DFT results

When orthorhombic BaCu2S2 (Pnma) is calculated with DFT-r2SCAN, the Ba rms displacement from equilibrium along a, ⟨u_a²⟩^(1/2), at 298 K is 0.103 angstrom, the Ba rms displacement from equilibrium along b, ⟨u_b²⟩^(1/2), at 298 K is 0.087 angstrom, the rms displacement of Ba along c at 298 K is 0.088 angstrom, the Cu rms displacement from equilibrium along a, ⟨u_a²⟩^(1/2), at 298 K is 0.128 angstrom, the Cu rms displacement from equilibrium along b, ⟨u_b²⟩^(1/2), at 298 K is 0.128 angstrom and the rms displacement of Cu along c at 298 K is 0.123 angstrom.
When triclinic LiLa2VO6 (P-1) is calculated with DFT-HSE06, the optical permittivity ε_opt is 3.70, the refractive index n is 1.92, the optical anisotropy Δn is 0.058, the sub-gap reflectivity R is 0.100 and the optical polarizability is 15.8 Å³ per formula unit.
When monoclinic KLi2(OH)3 (P2_1/m) is calculated with r2SCAN+rVV10 (remark: without LO-TO splitting), the highest-frequency Γ mode without LO–TO splitting is 3737 cm-1.
We ran DFT-r2SCAN on orthorhombic ZnBeSe2 (Pmn2_1) (absolute temperature 600 K) and found that its median mean free path of heat-carrying phonons is 67 nm, its median heat-carrier speed is 2.5 km s⁻¹ and its median relaxation time of heat-carrying phonons is 24 ps.